Computed values

Pt<sub>5</sub>Pd<sub>3</sub>Fe (Imm2), spins alternating (001) planes / GGA-PBEsol / net magnetic moment μ: 0.00 μB per atom
AuFe (R-3m) / PBEsol+DMFT / largest local d moment surviving at long times in the paramagnet: 2.743 Bohr magnetons / largest instantaneous d-shell magnetic moment: 2.858 Bohr magnetons
MnAl<sub>2</sub>Mg<sub>2</sub>S<sub>6</sub> (C2/m) / SCAN / conduction-band effective mass: 0.60 m_e
barium sulphide (Pm-3m), at 6 GPa / HLE17 / conduction-band effective mass: 0.43 m_e